First-principles data

According to r2SCAN, LaCu6Al6 (#71) has a states at the Fermi level per eV per atom of its element (La 5d) of 0.53, a states at the Fermi level per eV per atom of its element (La 4f) of 0.066, a states at the Fermi level per eV per atom of its element (Cu 3d) of 0.081 and a states at the Fermi level per eV per atom of its element (Al 3p) of 0.25. According to r2SCAN, CrRhPd2 (#123) has an electrons per atom (filled shells, Cr 3d) of 4.8, a band centre from the Fermi level (filled shells, Cr 3d) of -2.06 eV, an electrons per atom (filled shells, Rh 4d) of 8.3, a band centre from the Fermi level (filled shells, Rh 4d) of -2.38 eV, an electrons per atom (filled shells, Pd 4d) of 9.2 and a band centre from the Fermi level (filled shells, Pd 4d) of -3.25 eV. According to r2SCAN, Ce2Ni5C3 (#127) has a mean Bader basin volume (Ce) of 19.1 Å³, a mean Bader basin volume (Ni) of 13.3 Å³ and a mean Bader basin volume (C) of 9.8 Å³. According to r2SCAN, K2NaNpO5 (Immm) has a field gradient Vzz (K) of -3.44 ×10²¹ V/m², a field gradient's asymmetry (K) of 0.14, a quadrupole coupling size (K) of 5.02 MHz, a highest NQR line (K) of 2.52 MHz, a field gradient Vzz (Na) of 0.81 ×10²¹ V/m² and a field gradient's asymmetry (Na) of 0.18. According to r²SCAN+U, Na2Mn(SeO4)2·2H2O (#14) has a mean field temperature of 13 K and a Curie Weiss temperature of -13 K. At the r2SCAN level, RbNa2CuO2 (#107) shows an electron mass (in the ab plane) of 0.92 m_e and an electron mass (along c) of 0.43 m_e. According to HSE06, K2AgMgBr5 (Cmc21) has a computed band gap of 4.14 eV. At the r²SCAN+rVV10 level, Rb6AuBr2Cl3 (#12) shows a distance to the next valence band of 0.89 eV. At the r²SCAN + spin-orbit coupling level, β-C2H2O4 shows a valence spin splitting of 0.00 meV, a valence spin splitting coefficient α of 0.00 eV Å, a conduction spin splitting of 0.00 meV and a conduction spin splitting coefficient α of 0.00 eV Å. According to r2SCAN, YMn8Fe4 (#8) has an electrons per atom (filled shells, Y 4d) of 2.4, a band centre from the Fermi level (filled shells, Y 4d) of -2.42 eV, an electrons per atom (filled shells, Mn 3d) of 5.6, a band centre from the Fermi level (filled shells, Mn 3d) of -3.04 eV, an electrons per atom (filled shells, Fe 3d) of 6.9 and a band centre from the Fermi level (filled shells, Fe 3d) of -2.30 eV. According to r2SCAN, Ti4Ir2In5 (#10) has an electrons per atom (filled shells, Ti 3d) of 2.9, a band centre from the Fermi level (filled shells, Ti 3d) of -2.09 eV, an electrons per atom (filled shells, Ir 5d) of 7.9, a band centre from the Fermi level (filled shells, Ir 5d) of -3.67 eV, an electrons per atom (filled shells, In 5s) of 1.1 and a band centre from the Fermi level (filled shells, In 5s) of -6.06 eV. According to r2SCAN, α-B2O3 has an energy of formation of -2.54 eV/atom. In the lab, it shows a formation enthalpy of -1272 kJ/mol (hexagonal).